| compound | system | functional | remark | result |
|---|---|---|---|---|
| bare GaN(10-10) surface | surface Ga atom (bonded to 3 N, and to N of the adsorbate; 0.1 Å below the adsorbate-free surface's top heavy atom) beside reacted NF3 (split into N2 (with N from the slab, on Ga) and 3 × F (on Ga)), coverage 1.01 per nm² | PBEsol ΔSCF on r2SCAN+rVV10 geometries | its lab check passed, but had no case like this; other products may be lower | core-level Ga 2p3/2 binding-energy shift (relative to the substrate's own line) 1.11 eV |
| bare β-Ga2O3(010) | surface Ga atom (bonded to 3 O, and to Cl of the adsorbate; 0.1 Å below the adsorbate-free surface's top heavy atom; Ga-O 1.80 to 1.88 Å, Ga-adsorbate Cl 2.27 Å) beside reacted SiHCl3 (split into Cl2HSi (on Ga and O) and Cl (on Ga)), coverage 0.73 per nm² | r2SCAN ΔSCF on r2SCAN+rVV10 geometries | its lab check passed, but had no case like this; the surface is metastable, as it has a lower form; other products may be lower | core-level Ga 2p3/2 binding-energy shift (relative to the substrate's own line) 0.98 eV; initial-state part of the Ga 2p3/2 shift (relative to the substrate's own line) 1.03 eV; final-state (screening) part of the Ga 2p3/2 shift (relative to the substrate's own line) -0.05 eV |